First-principles data

rhombohedral Zn2Zr3Sc2 (11-20) (R3m, #160), 11.9 Å thick film; DFT-PBEsol; N(E) within ~0.2 eV of E_F 1.082 states/eV per atom
monoclinic WTa5C6 (C2/m, #12); MACE-MPA-0 (machine-learned potential); bulk modulus 388 GPa